{"compound": "4H-Ge(0001) surface", "system": "slab thickness 20.0 Å, H-passivated", "method": "PBEsol", "surface formation energy with respect to the bulk and H2 molecules [J m-2]": 0.195}
{"compound": "zinc blende SiC(110) surface", "system": "slab thickness 9.3 Å, H-passivated", "method": "PET-MAD-S 1.6+D3(BJ) (machine-learned potential)", "surface formation energy with respect to the bulk and H2 molecules [J m-2]": 0.271}